Simulation summary

Calculations on AlB2 (P6/mmm) with r²SCAN-L yield a volume of 8.4 Å³ per atom.
With r²SCAN, we obtain for VTi2Ge6 (C222) a volume of 15.3 Å³ per atom.
With PET-OMat-S (machine-learned potential), we obtain for IrRuMnNb (F-43m) a volume of 15.3 Å³ per atom.
Calculations on AuNb (Pmma) with PET-OMat-S (machine-learned potential) yield a volume of 17.7 Å³ per atom.
With HSE, we obtain for B2PAs (P-4m2) (-1.5% biaxial strain in the (100) plane) a volume of 12.2 Å³ per atom.
With MS1, we obtain for CsCl-type InPd a volume of 17.3 Å³ per atom.
With GGA-PBEsol, we obtain for TiNbCN (R3m) a volume of 10.2 Å³ per atom.
With TPSS, we obtain for L10 PdPt a volume of 15.1 Å³ per atom.
With r²SCAN, we obtain for Hg4ZnCdSe4Te2 (Cm) (at p = 4 GPa) a volume of 28.1 Å³ per atom.
Calculations on Ba2ZnO2Br2 (C2/m) with r²SCAN yield a volume of 25.1 Å³ per atom.
Calculations on HgNiYGe2 (I-4m2) (biaxial ε∥ = +1.5%, (001) plane) with HSE yield a volume of 18.9 Å³ per atom.
Calculations on Pt3Au (Cmmm) with DFT-LDA yield a volume of 15.2 Å³ per atom.